DFT results

Crystal & Space group & System & Method & Remark & Result \\
\hline
isolated Ga⁰–Pt⁰ atom pair & - & lowest electronic state found, classical scattering, repulsive part of the potential, vs. center-of-mass energy & scalar-relativistic CCSD(T) & not checked against measurements & transport cross section at 100 eV 4.60 Å² \\
a-InGaZnO (In:Ga:Zn = 4:2:3) & - & Zn atom (bonded to 5 O; 2.31 Å from the defect) at interstitial H (charge -1; as a hydroxyl; nearest metals Zn at 2.3 Å, Zn at 2.3 Å, Zn at 2.5 Å, In at 2.7 Å and In at 3.1 Å) & LAK on r²SCAN geometries & such values missed their lab check; a learned potential made the glass; it may ionize in a larger cell; metals trap two of the electrons, and in HSE06 such forms are almost never as stable as charge +1 & C_Q (e²qQ/h) of ⁶⁷Zn 11.2 MHz \\
intermediate of the gas-phase ligand exchange RhCl(CO)2 + Al(N(CH3)2)3 → Rh(N(CH3)2)(CO)2 + Al(N(CH3)2)2Cl & - & in the singlet state, with the new bonds and those yet to be cleaved & ωB97X-D3(BJ) & - & r_Al–Cl (bond formed during the reaction) 2.28 angstrom; Al-Cl Mayer bond order (bond formed by the reaction) 0.64 \\
substitutional hydrogen on an oxygen site, H_O, in amorphous indium gallium zinc oxide (In:Ga:Zn = 5:1:3) & - & - & HSE06 & a learned potential made the glass; not checked against measurements; in r2SCAN it would probably ionise first at some sites & σ(E$_{a}$,min) over sites for a single metal-to-metal H hop, q = +1 0.82 eV; site-to-site standard deviation of the minimum single-hop barrier from metal-bound H to a hydroxyl, q = +1 0.28 eV \\
H interstitial in amorphous Ga$_{2}$O$_{3}$ & - & structure 2, 180 atoms per cell & HSE06 (relaxed in HSE06) + transition-state theory with r²SCAN prefactors & a learned potential made the glass; the activation energy is too high, to judge by measurements & E$_{a}$ of defect diffusion in charge state +1, 100–400 °C 1.23 eV; log10 D$_{0}$ (cm²/s), q = +1, 100–400 °C -1.2 \\
elementary step SiBrCl$_{2}$* + * → SiCl$_{2}$* + Br* on Mo$_{5}$Si$_{3}$(110) with Si termination & - & - & RPBE//rev-vdW-DF2 & - & intrinsic activation energy of the surface step, from the adsorbed reactant 0.08 eV \\
Nb & Im$\bar{3}$m & niobium diffusion via vacancies, self-diffusion & r²SCAN & - & ΔV$_{rel}$ (ground state) -7.8 Å3; relaxation volume ΔV$_{rel}$ at the transition state -7.9 Å3 \\
Pca2₁ Hf$_{0.5}$Zr$_{0.5}$O$_{2}$ with 12.5% Y on cation sites, compensated by vacancies on 3.12% of O sites & - & mechanically free, single Hf$_{14}$Zr$_{14}$Y$_{4}$O$_{62}$ SQS, monodomain, long axis as 1, polarization as 3, sign of P taken from the fluorite reference & r²SCAN & not checked against measurements; functionals disagree widely & piezoelectric coefficient d$_{33}$ -0.5 pm/V; substrate-clamped piezoelectric response d33,f along c -1.22 pm/V \\
the aqueous equilibrium [VO(H2O)5]²⁺ ⇌ [VO(OH)(H2O)4]⁺ + H⁺ & - & - & ωB97M-V/C-PCM//B3LYP-D4 with no outer waters and a literature proton hydration energy & the same calculation in ωB97M-V/SMD missed its lab check & −log K$_{a}$ at 25 °C -4.8 \\
elementary step CH$_{2}$* + * → CH* + H* on CoSi$_{2}$(111) with Si termination & - & - & rev-vdW-DF2 & not checked against measurements & reaction energy for separately adsorbed reactants and products 0.75 eV \\
RuCp2 adsorbed on fluorinated monoclinic HfO2(-111), with 18.3 F per nm² & - & 0.76 intact molecules per nm² & r²SCAN+rVV10 & not checked against measurements; the surface is metastable, as it has a lower form & adsorption energy, defined as E(adsorbate/surface) − E(surface) − E(free adsorbate) -0.63 eV \\
gaseous SnH3(NCO) & - & name: trihydrido(isocyanato)tin & PBE0-D3(BJ)//ωB97X-D3(BJ) & not checked against measurements & vertical IE 10.37 eV; adiabatic ionization energy 10.04 eV; EA (adiabatic) 0.58 eV; vertical detachment energy of the anion 2.31 eV \\
elementary step Al(C$_{2}$H$_{5}$)Br* + * → Al(C$_{2}$H$_{5}$)* + Br* on Al$_{3}$Ta(110) with Al termination & - & - & RPBE//rev-vdW-DF2 & the saddle has no imaginary mode on a rigid slab; the top lies below the separated reactants or products & intrinsic activation energy of the surface step, from the adsorbed reactant 0.29 eV \\
clean adatom-covered Si(111)-(2×2) surface & - & reaction Ge2H6(g) → GeH3* + GeH3* (dissociative adsorption; GeH3 goes to the Si rest atom and GeH3 to the Si adatom) at an adatom and the nearest rest atom (bare Si and bare Si), lateral cell area of 1.54 nm² & transition-state theory on RPBE//r²SCAN+rVV10 & r2SCAN+rVV10 missed its lab check on barriers & common logarithm of the barrier-crossing frequency per free site, in s⁻¹, from the gas at 1 Torr and 400 °C -4.1; common logarithm of the barrier-crossing frequency per free site, in s⁻¹, from the gas at 1 Torr and 600 °C -2.7; common logarithm of the barrier-crossing frequency per free site, in s⁻¹, from the gas at 1 Torr and 800 °C -1.7; common logarithm of the barrier-crossing frequency per free site, in s⁻¹, from the gas at 1 Torr and 1000 °C -1.1 \\
diamond (C) & - & substitutional niobium, most stable geometry for each charge state & r²SCAN & - & relaxation volume of the defect with charge 0 15.5 Å3; min. slope of formation energy vs. (001) biaxial tensile strain across orientational variants of the defect, charge 0 -820 meV/%; max. slope of formation energy vs. (001) biaxial tensile strain across orientational variants of the defect, charge 0 -699 meV/%; dE_f/dε for uniaxial stress ∥ [110] (ε > 0 in tension, q = 0, min. over orientations) -404 meV/%; strain derivative of the defect formation energy for uniaxial stress along [110] (tensile strain positive), charge state 0, maximum over defect orientations -345 meV/% \\
tetragonal (P42/nmc) ZrO2 with Ce on 12.5% of the cation sites & - & clamped to the polar phase's (111) plane at +2% biaxial strain, in its own lowest orientation, one quasi-random Zr28Ce4O64 cell & LDA & the same calculation in r2SCAN+rVV10 missed its lab check & ε$_{r}$^S (static, mean) 56.2; clamped static out-of-plane κ for a fourfold axis about 55° to the film normal 30.5; lowest eigenvalue of the clamped static dielectric tensor 21.9; middle eigenvalue of the static dielectric tensor at fixed strain 39.9; maximum principal value of the clamped static dielectric tensor (constant strain) 106.7 \\
isolated Nb⁰–Sb⁰ atom pair & - & unrestricted formalism, lowest electronic state obtained & scalar-relativistic r²SCAN & - & 2M_S at R = 0.8 Å 0.00; 2M_S at R = 0.9 Å 0.00; 2M_S at R = 1 Å 0.00; 2M_S at R = 1.1 Å 0.00; 2M_S at R = 1.2 Å 0.00; 2M_S at R = 1.3 Å 2 \\
O dangling bond (backed by one Si) near the interface of SiO2 on the polar faces of 4H-SiC & - & 3.3 Å into the amorphous SiO2 from interface 1, the Si face, (0001), of 4H-SiC against SiO2, total charge 0, reaction: O-H → bare O + H on a nearby anion & HISS & one path at one site in one model; not checked against measurements & forward barrier height 2.79 eV \\
gas-phase DI process e⁻ + SnF$_{2}$(OH)$_{2}$ → 2e⁻ + SnF$_{2}$(OH)⁺ + OH & - & - & B2GP-PLYP-D3(BJ)//ωB97X-D3(BJ) & not checked against measurements & thermochemical reaction threshold ΔE(0 K) 13.06 eV \\
gas-phase reaction WO2HF → WO2 + HF & - & - & ωB97M(2)//PBE0-D3(BJ) & not checked against measurements; the saddle lies below the separated products; the program warned about an electronic state & H$_{TS}$ − H$_{reactants}$ at 298 K, single step 323.0 kJ mol⁻¹ \\
atomic H adsorbed on Ru(0001) precovered with 2.5 chd per nm² & - & 1.59 nm² cell, chd: 1,3-cyclohexadiene & rev-vdW-DF2 & - & d$_{min}$(H–Ru), adsorbate H to surface Ru 1.89 angstrom \\
tetragonal P42/nmc HfO$_{2}$ co-doped with V on 3.12% of cation sites and N on 1.56% of anion sites & - & fully relaxed Hf$_{31}$VO$_{63}$N supercell, one special quasi-random structure & r²SCAN+rVV10 & this method missed its lab check; the tetragonal cell is distorted, and is tetragonal only on average & energy difference from the polar Pca2_1 phase, E − E(Pca2_1) 59.3 meV per formula unit \\
isolated Sc⁰–Kr⁰ atom pair & - & lowest-energy electronic solution found, vs. two non-interacting atoms & scalar-relativistic Hartree-Fock & not checked against measurements & interatomic potential energy U(r) at r = 0.25 Å 8179.3 eV; interatomic potential energy U(r) at r = 0.3 Å 5353.4 eV; interatomic potential energy U(r) at r = 0.35 Å 3720.9 eV; interatomic potential energy U(r) at r = 0.4 Å 2621.0 eV; interatomic potential energy U(r) at r = 0.45 Å 1843.5 eV; interatomic potential energy U(r) at r = 0.5 Å 1337.4 eV \\
dissociation of CH$_{2}$* into CH* and H* on N-terminated ε-TaN(10$\bar{1}$1) & - & - & rev-vdW-DF2 & not checked against measurements & reaction energy for separately adsorbed reactants and products -0.75 eV \\
PdBi2 & I4/mmm & r2SCAN structure & HSE06 & without dispersion, so weakly bound layers or chains may lie too far apart; the lattice has imaginary phonons at 295 K in one or more functionals & areal ballistic conductance for transport normal to the (001) plane 0.532 ×10¹⁵ S/m²; areal ballistic conductance for transport normal to the (100) plane 0.604 ×10¹⁵ S/m²; areal ballistic conductance for transport normal to the (110) plane 0.648 ×10¹⁵ S/m²; areal ballistic conductance for transport normal to the (101) plane 0.610 ×10¹⁵ S/m²; areal ballistic conductance for transport normal to the (111) plane 0.647 ×10¹⁵ S/m² \\
MoO(NH)(OH)Cl adsorbate on the mixed molybdenum/nitrogen termination of beta-Mo$_{2}$N(001) & - & - & rev-vdW-DF2 & this method missed its lab check & energy of formation from Mo(s), HCl(g), NH$_{3}$(g), H$_{2}$O(g) and H$_{2}$(g) -4.82 eV \\
hafnon (HfSiO$_{4}$) & - & titanium replacing hafnium, chemical potentials referenced to the elemental phases & rev-vdW-DF2 with HSE06 band edges & not checked against measurements & energy of defect formation with the Fermi level at the gap centre 2.35 eV; most stable charge state with the Fermi level at midgap 0.00 e \\
reaction 2 RhCp(CO)2(g) + 11 AlH(CH3)2(g) → Rh2Al9(s) + 2 AlCp(g) + 5/2 C2H2(g) + 4 CO(g) + 2 H2(g) + 17 CH4(g) & - & - & ωB97M-V with measured sublimation enthalpies and rev-vdW-DF2's formation energy of the solid & this method missed its lab check & reaction enthalpy at 298 K -10.13 eV \\
GaAs & - & nickel replacing gallium, total spin moment of 3 μB in the 0 charge state and 2 μB in the -1 charge state & r²SCAN & such values missed their lab check & structural relaxation energy of the q = 0 state from the atomic positions of the q = -1 state 0.12 eV; dimensionless Huang–Rhys coupling constant S for the defect relaxing in charge state 0 from its charge -1 geometry 8.4; effective mode energy in charge state 0, one-dimensional 0/-1 configuration coordinate 13 meV; structural relaxation energy of the q = -1 state from the atomic positions of the q = 0 state 0.12 eV; dimensionless Huang–Rhys coupling constant S for the defect relaxing in charge state -1 from its charge 0 geometry 8.6; effective mode energy in charge state -1, one-dimensional 0/-1 configuration coordinate 13 meV \\
gas-phase reaction Sb(OiPr)3 + H2O → Sb(OH)(OiPr)2 + iPrOH & - & - & CCSD(T)//PBE0-D3(BJ) & not checked against measurements; the barrier from the reactants' complex may be much higher & one-step activation enthalpy at 298 K relative to the separated reactants 37.4 kJ mol⁻¹ \\
reaction Si2* → 2 Si* on Si-terminated NbSi2(10-12) & - & - & optB88-vdW//rev-vdW-DF2 & not checked against measurements & reaction energy for separately adsorbed reactants and products 0.33 eV \\
gas-phase reaction MoOF4 + SiH3NHSiH3 → Mo(N(SiH3)2)(OH)F4 & - & second reactant: a molecular model of an imide bridge; surface modeled: silicon nitride & CCSD(T)//ωB97X-D3(BJ) & not checked against measurements; its basis overbinds saddles with such heavy atoms, so the barrier is probably too low & enthalpic barrier at 298 K from infinitely separated reactants along the singlet reaction path 149.0 kJ mol⁻¹ \\